Ta₃HfSe₃O₅ (space group Pmm2); DFT (r2SCAN) (remark: doubtful: it includes the strain energy of another functional's geometry); energy of mixing from HfTa3O8 and HfTa3Se8 in the Pmmm structure: 101.8 meV/atom